First-principles data

Crystal; Symmetry; Case; Method; Remark; Solute–vacancy binding energy (positive = attractive) [eV]
Al3Ni2; P-3m1, trigonal; Mn diffusion via vacancies, Al-site substitutional–vacancy pair, vacancy also on the Al site; RPBE on r²SCAN geometries; not checked against measurements; 0.03
TiSi2; Cmcm; Rh migration by the vacancy mechanism, on Si's site, paired with a vacancy of Si, axes a < c < b; RPBE on r²SCAN geometries; not checked against measurements; -0.18
AlIr; Pm-3m, cubic; Pd diffusion via vacancies, Ir-site substitutional–vacancy pair, vacancy also on the Ir site; RPBE on r²SCAN geometries; not checked against measurements; -0.04
iridium monosilicide (IrSi); Pnma, orthorhombic; Ca diffusion via vacancies, at a Si lattice site with a paired Si vacancy, cell axes ordered b < a < c; r²SCAN; "not checked against measurements; may not be converged with the cell's size; the host rearranges differently round the pair and the lone vacancy"; 1.75
nickel disilicide (NiSi2); Fm-3m, cubic; Sb diffusion via vacancies, Si-site substitutional–vacancy pair, vacancy also on the Si site; RPBE on r²SCAN geometries; not checked against measurements; 0.69
NbC; Fm-3m; Ni migration by the vacancy mechanism, on C's site, paired with a vacancy of C; PBEsol on r²SCAN geometries; "not checked against measurements; the ideal crystal is unstable in this method"; -0.05
Al3Ru2; I4/mmm, tetragonal; Ni diffusion via vacancies, Ru-site substitutional–vacancy pair, vacancy also on the Ru site; r²SCAN; not checked against measurements; 0.23
tantalum mononitride (TaN); P-62m, hexagonal; Co diffusion via vacancies, Ta-site substitutional–vacancy pair, vacancy also on the Ta site; PBEsol on r²SCAN geometries; "not checked against measurements; may not be converged with the cell's size"; -0.08
tungsten disilicide (WSi2); I4/mmm, tetragonal; Ge diffusion via vacancies, Si-site substitutional–vacancy pair, vacancy also on the Si site; optB86b-vdW on r²SCAN geometries; "not checked against measurements; may not be converged with the cell's size"; 0.19
nickel monoaluminide (NiAl); Pm-3m, cubic; Cd diffusion via vacancies, Ni-site substitutional–vacancy pair, vacancy also on the Ni site; optB86b-vdW on r²SCAN geometries; not checked against measurements; 0.12
Nb4N3; I4/mmm; Sc migration by the vacancy mechanism, on Nb's site, paired with a vacancy of Nb; r²SCAN; not checked against measurements; 0.09
vanadium aluminum carbide (V2AlC); P6_3/mmc, hexagonal; Li diffusion via vacancies, Al-site substitutional–vacancy pair, vacancy also on the Al site; RPBE on r²SCAN geometries; not checked against measurements; -0.11
hafnium monocarbide (HfC); Fm-3m, cubic; In diffusion via vacancies, Hf-site substitutional–vacancy pair, vacancy also on the Hf site; RPBE on r²SCAN geometries; "not checked against measurements; a lower resting form isn't counted"; 1.74
divanadium nitride (V2N); P-31m, trigonal; Be diffusion via vacancies, replacing vanadium, with a vanadium-site vacancy as its partner; RPBE on r²SCAN geometries; "not checked against measurements; a structure wasn't relaxed in its final electronic state"; 0.37
ruthenium monosilicide (RuSi); Pm-3m, cubic; Pd diffusion via vacancies, Ru-site substitutional–vacancy pair, vacancy also on the Ru site; optB86b-vdW on r²SCAN geometries; "not checked against measurements; may not be converged with the cell's size"; 0.33
zirconium disilicide (ZrSi2); Cmcm, orthorhombic; Nb diffusion via vacancies, Zr-site substitution with a V_Zr partner, c < a < b setting; PBEsol on r²SCAN geometries; not checked against measurements; 0.24
W2C; P-31m; Re migration by the vacancy mechanism, on W's site, paired with a vacancy of W; RPBE on r²SCAN geometries; not checked against measurements; 0.24
TaTiN2; I4_1/amd, tetragonal; Si diffusion via vacancies, ordered compound, not a random alloy, X_N–V_N pair (X = migrating atom); PBEsol on r²SCAN geometries; not checked against measurements; 0.73
titanium monosilicide (TiSi); Pnma, orthorhombic; Hf diffusion via vacancies, Ti-site substitution plus Ti vacancy, b < c < a cell convention; r²SCAN; not checked against measurements; 0.04
TiRu; Pm-3m, cubic; Be diffusion via vacancies, Ti-site substitutional–vacancy pair, vacancy also on the Ti site; r²SCAN; "not checked against measurements; may not be converged with the cell's size"; -0.27
RhSi; Pnma; Mn migration by the vacancy mechanism, on Rh's site, paired with a vacancy of Rh, axes b < a < c; PBEsol on r²SCAN geometries; not checked against measurements; 0.14
NbAl3; I4/mmm; Ru migration by the vacancy mechanism, starting from Ru on Al's site and a vacancy of Al, whose lowest pair has Ru moved to Nb's site; r²SCAN; "not checked against measurements; the host rearranges differently round the pair and the lone vacancy"; 0.04
TiC; Fm-3m; Be migration by the vacancy mechanism, on C's site, paired with a vacancy of C; optB86b-vdW on r²SCAN geometries; not checked against measurements; 0.07
niobium diboride (NbB2); P6/mmm, hexagonal; W diffusion via vacancies, Nb-site substitutional–vacancy pair, vacancy also on the Nb site; RPBE on r²SCAN geometries; not checked against measurements; 0.16
hafnium mononitride (HfN); Fm-3m, cubic; In diffusion via vacancies, N-site substitutional–vacancy pair, vacancy also on the N site; r²SCAN; not checked against measurements; 0.32
trimolybdenum silicide (Mo3Si); Pm-3n, cubic; Nb diffusion via vacancies, Mo-site substitutional–vacancy pair, vacancy also on the Mo site; RPBE on r²SCAN geometries; not checked against measurements; 0.11
copper dialuminide (CuAl2); I4/mcm, tetragonal; Co diffusion via vacancies, begun from Co on an Al site and an Al vacancy, lowest pair configuration with Co relocated to an Cu site; RPBE on r²SCAN geometries; "not checked against measurements; the host rearranges differently round the pair and the lone vacancy"; 0.56
tungsten carbide (WC); P-6m2, hexagonal; Sc diffusion via vacancies, W-site substitutional–vacancy pair, vacancy also on the W site; optB86b-vdW on r²SCAN geometries; "not checked against measurements; may not be converged with the cell's size"; 0.65
tantalum diboride (TaB2); P6/mmm, hexagonal; W diffusion via vacancies, Ta-site substitutional–vacancy pair, vacancy also on the Ta site; PBEsol on r²SCAN geometries; not checked against measurements; 0.17
iridium dioxide (IrO2); P4_2/mnm, tetragonal; Pd diffusion via vacancies, Ir-site substitutional–vacancy pair, vacancy also on the Ir site; RPBE on r²SCAN geometries; "not checked against measurements; a structure wasn't relaxed in its final electronic state"; 0.07
titanium trialuminide (TiAl3); I4/mmm, tetragonal; Os diffusion via vacancies, begun from Os on an Al site and an Al vacancy, lowest pair configuration with Os relocated to an Ti site; optB86b-vdW on r²SCAN geometries; "not checked against measurements; the host rearranges differently round the pair and the lone vacancy"; 0.62
titanium silicocarbide (Ti3SiC2); P6_3/mmc, hexagonal; Cd diffusion via vacancies, Si-site substitutional–vacancy pair, vacancy also on the Si site; r²SCAN; not checked against measurements; -0.04